Simulation summary

crystal, system, method, remark, harmonic wavenumber [cm-1]
α-cristobalite SiO2(101) with a single-silanol density of 4.9 nm⁻², "band of the bend of OH bonded to Si (the lower in wavenumber of 2 such; one mode per cell) at the reacting site after the step Hf-O-H* + InMe3 → Hf-O-InMe2* + CH4 (earlier: HfCl4 binds at O-H and loses Cl as HCl, then H2O replaces the grafted group's Cl with OH, releasing HCl (three times)), 1.6 nm² per periodic cell", DFT (PBEsol), such values missed their lab check in r2SCAN+rVV10; noisy force constants; the product may have lower forms, 1067